Computed values

Task: estimate the GGA-PBE result for a sheet of WSTe (+0.5% biaxial strain in its plane).
Answer: lowest optical phonon at the zone centre (negative if imaginary) 149.1 cm⁻¹

Task: estimate the PET-OMat-S (machine-learned potential) result for a sheet of WMoS4 (-1% biaxial strain in its plane).
Answer: lowest optical phonon at the zone centre (negative if imaginary) 145.6 cm⁻¹